DFT-r2SCAN run on H2 interstitial in amorphous Ga-Zn oxide with a cation ratio of Ga:Zn = 5:1, Fermi level at the bottom of the conduction band, with H2 gas as the reference state (remark: a learned potential made the glass; not checked against measurements) finished: σ(E_form) over void-adjacent sites (intact H2, q = 0) = 0.13 eV
rev-vdW-DF2 on r2SCAN+rVV10 geometries run on amorphous HfSiO4 network, reaction Hf-O + HCl → Hf-Cl + H-O of one molecule with one Hf-O bond, attack at the Hf of one HfO6 unit, on a typical 2.11 Å bond whose leaving O is linked to 1 Si and 2 Hf at 92° and 135° to it (remark: barely checked against measurements; a learned potential made the glass; probably about 0.2 eV too low, to judge by coupled cluster on molecules; the search is unsure in glasses with a metal; the attacked bond doesn't fully break) finished: reaction barrier measured from the free molecule and the empty glass = 1.14 eV, Ea (from the molecule's lowest state next to the bond) = 0.07 eV